Calculated properties

OsZrGe [P6̄2m], (112̄1) face by RPBE -> H adsorption energy (RPBE) -1.021 eV
Bi₂CoTm₆ [P6̄2m] by r2SCAN meta-GGA (remark: 4f moments left out) -> largest atom-resolved magnetic moment 1.18 Bohr magnetons, net magnetization 0.15 T, abs((N_↑ − N_↓)/(N_↑ + N_↓)) at EF 45 %, energy advantage of parallel spin alignment over the best alternative arrangement 72 meV per magnetic atom
Ga₂Zr [Cmmm], (110) face by r2SCAN meta-GGA -> work function φ 4.5 eV
NaInGeSe4 [I-4] by DD-RSH-CAM with spin-orbit coupling -> offset of the lowest direct gap above the band gap calculated with DD-RSH-CAM 0.01 eV
Ru₈GaSr₇F₄₈ [P1] by r2SCAN meta-GGA -> ΔEf -2.8 eV atom⁻¹
InSc₃S₆ [I4₁/amd], (001) face by r2SCAN meta-GGA -> valence band maximum below the vacuum level 6.1 eV
Cs₂SiSe₄ [C2/m] by r2SCAN+rVV10 -> net magnetization 0.0 μB/atom
PbAu₂Sb [P6̄m2], (101̄0) face by BEEF-vdW, on RPBE's structures -> BEEF-vdW adsorption energy of COOH -0.22 eV, BEEF-vdW adsorption energy difference (COOH minus HCOO) 0.69 eV, BEEF-vdW adsorption energy of HCOO -0.91 eV